Simulation summary

crystal; functional; Re-L bond length in the reactant (L = leaving ligand, bound through P) [Å]; Σ(Wiberg-Mayer bond orders) to the leaving ligand; relaxed stretching force constant of the bond being broken [N/m]; net Bader charge on the leaving group in the reactant [e]; vertical electronic dissociation energy (unrelaxed fragments) [kJ mol⁻¹]
gas-phase reaction ReCp(CO)2(PH3) → ReCp(CO)2 + PH3; PBE0-D3(BJ); 2.298; 0.75; 236; 0.10; 269